- BaEu intermetallic (P4/nmm), Eu-151 Mossbauer data: r2SCAN meta-GGA isomeric shift of Eu referred to EuF$_3$ -6.6 mm/s, Eu Mössbauer quadrupole coupling constant e²qQ 5.66 mm/s, principal EFG component V$_{zz}$ at the Eu site 4.50 ×10²¹ V/m², Eu quadrupolar asymmetry parameter η$_Q$ 0.00
- Eu$_2$Au$_6$Al$_3$ intermetallic (R-3c), Eu-151 Mossbauer data: r2SCAN meta-GGA isomeric shift of Eu referred to EuF$_3$ -9.3 mm/s, Eu Mössbauer quadrupole coupling constant e²qQ 6.24 mm/s, principal EFG component V$_{zz}$ at the Eu site 4.96 ×10²¹ V/m², Eu quadrupolar asymmetry parameter η$_Q$ 0.00
- EuMnOSe (Cmc2$_1$), Eu-151 Mossbauer data: r2SCAN meta-GGA isomeric shift of Eu referred to EuF$_3$ -11.4 mm/s, Eu Mössbauer quadrupole coupling constant e²qQ -18.70 mm/s, principal EFG component V$_{zz}$ at the Eu site -14.9 ×10²¹ V/m², Eu quadrupolar asymmetry parameter η$_Q$ 0.75
- EuCu$_4$Ga intermetallic (Cmmm), Eu-151 Mossbauer data: r2SCAN meta-GGA isomeric shift of Eu referred to EuF$_3$ -6.1 mm/s, Eu Mössbauer quadrupole coupling constant e²qQ 10.57 mm/s, principal EFG component V$_{zz}$ at the Eu site 8.41 ×10²¹ V/m², Eu quadrupolar asymmetry parameter η$_Q$ 0.29
- cesium europium mercury telluride CsEuHgTe$_3$ (Cmcm), Eu-151 Mossbauer data: r²SCAN+rVV10 isomeric shift of Eu referred to EuF$_3$ -6.2 mm/s, Eu Mössbauer quadrupole coupling constant e²qQ 3.22 mm/s, principal EFG component V$_{zz}$ at the Eu site 2.56 ×10²¹ V/m², Eu quadrupolar asymmetry parameter η$_Q$ 0.83
- EuAl$_4$ intermetallic (I4/mmm), Eu-151 Mossbauer data: r2SCAN meta-GGA isomeric shift of Eu referred to EuF$_3$ -9.7 mm/s, Eu Mössbauer quadrupole coupling constant e²qQ 4.74 mm/s, principal EFG component V$_{zz}$ at the Eu site 3.77 ×10²¹ V/m², Eu quadrupolar asymmetry parameter η$_Q$ 0.00
- LiEuGdS3 (C2/m), 151Eu Mössbauer spectrum: r2SCAN meta-GGA isomeric shift of Eu referred to EuF$_3$ -11.4 mm/s, Eu Mössbauer quadrupole coupling constant e²qQ 6.94 mm/s, principal EFG component V$_{zz}$ at the Eu site 5.52 ×10²¹ V/m², Eu quadrupolar asymmetry parameter η$_Q$ 0.43
- EuPt2H6 (P4/mmm), 151Eu Mössbauer spectrum: r2SCAN meta-GGA isomeric shift of Eu referred to EuF$_3$ -9.5 mm/s, Eu Mössbauer quadrupole coupling constant e²qQ -3.74 mm/s, principal EFG component V$_{zz}$ at the Eu site -2.98 ×10²¹ V/m², Eu quadrupolar asymmetry parameter η$_Q$ 0.00
- francium thallium europium fluoride Fr$_2$TlEuF$_6$ (Fm-3m), Eu-151 Mossbauer data: r2SCAN meta-GGA isomeric shift of Eu referred to EuF$_3$ 2.0 mm/s
- europium rhodium fluoride EuRhF$_6$ (Fm-3m), Eu-151 Mossbauer data: r2SCAN meta-GGA isomeric shift of Eu referred to EuF$_3$ -1.1 mm/s
- EuSn2Br6 (R-3m), 151Eu Mössbauer spectrum: r²SCAN+rVV10 isomeric shift of Eu referred to EuF$_3$ -13.1 mm/s, Eu Mössbauer quadrupole coupling constant e²qQ 4.62 mm/s, principal EFG component V$_{zz}$ at the Eu site 3.67 ×10²¹ V/m², Eu quadrupolar asymmetry parameter η$_Q$ 0.00
- calcium europium iridium oxide Ca$_2$EuIrO$_6$ (R-3), Eu-151 Mossbauer data: r2SCAN meta-GGA isomeric shift of Eu referred to EuF$_3$ -0.3 mm/s
- Eu2RhAl4Ge2 (I4/mmm), 151Eu Mössbauer spectrum: r2SCAN meta-GGA isomeric shift of Eu referred to EuF$_3$ -8.1 mm/s, Eu Mössbauer quadrupole coupling constant e²qQ 4.86 mm/s, principal EFG component V$_{zz}$ at the Eu site 3.87 ×10²¹ V/m², Eu quadrupolar asymmetry parameter η$_Q$ 0.00
- Ba$_2$Eu$_2$BiSbO (I4mm), Eu-151 Mossbauer data: r²SCAN+rVV10 isomeric shift of Eu referred to EuF$_3$ -9.3 mm/s, Eu Mössbauer quadrupole coupling constant e²qQ -24.21 mm/s, principal EFG component V$_{zz}$ at the Eu site -19.3 ×10²¹ V/m², Eu quadrupolar asymmetry parameter η$_Q$ 0.07
- EuH$_2$SiO$_4$ (I-42d), Eu-151 Mossbauer data: r2SCAN meta-GGA isomeric shift of Eu referred to EuF$_3$ -14.3 mm/s, Eu Mössbauer quadrupole coupling constant e²qQ -4.94 mm/s, principal EFG component V$_{zz}$ at the Eu site -3.93 ×10²¹ V/m², Eu quadrupolar asymmetry parameter η$_Q$ 0.00
- europium titanium nitride EuTiN$_2$ (Pmmn), Eu-151 Mossbauer data: r2SCAN meta-GGA isomeric shift of Eu referred to EuF$_3$ -8.5 mm/s, Eu Mössbauer quadrupole coupling constant e²qQ -5.55 mm/s, principal EFG component V$_{zz}$ at the Eu site -4.42 ×10²¹ V/m², Eu quadrupolar asymmetry parameter η$_Q$ 0.73